Calculated properties

Crystal & Symmetry & Case & Method & Remark & Result \\
\hline
Be₃Zn₂Se₂Te₃ & No. 160 & - & HSE06 & - & calculated smallest direct gap 1.991 eV; hole mass (harmonic mean over directions) 0.350 m_e \\
AlS & Fmm2 & - & r2SCAN+rVV10 & - & formation energy -1.07 eV per atom \\
MnAlSn & No. 107 & - & PBEsol & - & elastic constant C33 197.1 GPa; elastic constant C44 119.8 GPa; Poisson's ratio (Hill average) 0.232; longitudinal speed of sound in a polycrystal 5.905 km/s; transverse speed of sound in a polycrystal 3.487 km/s; elastic Debye temperature 465.7 K \\
stannite-type silver zinc tin sulfide & - & +1% biaxial strain in the (110) plane, other dimensions held & HSE06 & - & lowest optical phonon at the zone centre (negative if imaginary) 49.96 cm⁻¹ \\
Ca₂SSe & No. 166 & +1.5% uniaxial strain along [0001] & r2SCAN & - & lattice constant a 4.101 Å; lattice constant c 20.49 Å; density 3.192 g/cm³; mean distance to the nearest neighbour 2.902 Å; shortest distance from Ca to its first shell of neighbours 2.885 Å; longest distance from Ca to its first shell of neighbours 2.954 Å \\
LiIn₂BiS₂ & No. 119 & - & PET-OMat-S (machine-learned potential) & - & elastic constant C44 18.39 GPa; Poisson's ratio (Hill average) 0.326; longitudinal speed of sound in a polycrystal 3.075 km/s; transverse speed of sound in a polycrystal 1.561 km/s; elastic Debye temperature 170.8 K \\
CaY2SnO & P4/mmm & - & PBEsol & - & lowest optical phonon at the zone centre (negative if imaginary) 116.4 cm⁻¹ \\
BeCu₂Cl₄ & No. 121 & - & PET-OMat-S (machine-learned potential) & without LO-TO splitting & highest zone-center phonon frequency 518 cm⁻¹ \\
tungsten trisulfide (WS₃) & No. 130 & - & HSE06 & doubtful: it relaxed to a cell whose proportions differ from the given one's by over 8% & volume 26.8 Å³ per atom \\
Sc₂OSeF₂ & No. 166 & - & SevenNet-l3i5 (machine-learned potential) & without LO-TO splitting & highest zone-center phonon frequency 530 cm⁻¹ \\
TaMo2 & Cmcm & - & EAM (force field) & - & bulk modulus 240 GPa \\
HfSnTe₃S & No. 2 & - & PET-OMat-S (machine-learned potential) & doubtful: it includes the strain energy of another functional's geometry & energy of mixing from HfSnS4 and HfSnTe4 in the C2/m structure -2.735 meV/atom \\
CaSnF₆ & No. 149 & at 4 GPa & v2-sregTM & - & calculated smallest direct gap 6.094 eV \\
ZrNiAuAl & No. 164 & - & r2SCAN & - & formation energy -0.64 eV per atom \\
ZnTlAlSe₃Te & No. 1 & -1.5% biaxial strain in the (001) plane & PBEsol & - & energy relative to the unstrained cell 2.376 meV/atom; mean in-plane stress, positive in tension -0.957 GPa \\
ZrMn₄Cu & No. 216 & - & r2SCAN & - & density of states within about 0.4 eV of the Fermi level 1.161 states/eV per atom; highest zone-centre vibration of the computed cell 288.6 cm⁻¹ \\
BaCdOS & No. 186 & - & r2SCAN & - & mean electron effective mass 0.27 electron masses \\
HfTi₂C₃ & No. 156 & - & r2SCAN & - & volume 14.0 Å³ per atom \\
CaMnRhP₂ & No. 119 & - & MACE-MPA-0 (machine-learned potential) & - & elastic constant C44 58.25 GPa; Poisson's ratio (Hill average) 0.215; longitudinal speed of sound in a polycrystal 5.517 km/s; transverse speed of sound in a polycrystal 3.325 km/s; elastic Debye temperature 437.8 K \\
Rh2PdSn & I4/mmm & - & r2SCAN & - & formation energy -0.29 eV per atom \\
CaAgInSe₃ & No. 8 & - & PBEsol & doubtful & hole mass (harmonic mean over directions) 0.705 m_e \\
Fr₃LuF₆ & No. 87 & - & HSE06 & - & calculated smallest direct gap 7.327 eV \\
BaIrAsO₆ & No. 149 & - & r2SCAN & without LO-TO splitting & highest zone-center phonon frequency 722 cm⁻¹ \\
Sc4C2SSe & P-6m2 & - & HSE06 & - & formation energy -1.46 eV per atom \\